Computed values

wurtzite zinc(II) oxide (P63mc, No. 186), (Sn_Zn + V_Zn) complex, charge +2, spin 1, about Cs symmetry, nucleus: Zn with 4 O at 1.94 to 2.01 Å, 2.01 Å from the atom with the most spin, mean of 2 alike by DD-PBE0 on HSE06 geometries (remark: the isotropic part lacks core polarization) → a_iso(⁶⁷Zn) -10.0 MHz, ⁶⁷Zn anisotropic hyperfine constant b (A∥ = a + 2b) -1.01 MHz